compound, symmetry, case, functional, result
YScAl4N6 (yttrium scandium aluminum nitride), Pm, under uniaxial strain of +2.4% in the [001] direction, HSEsol, calculated band gap 2.40 eV
In4B3N6P, R3m, -, HSE06, "calculated direct gap Eg,dir 0.410 eV"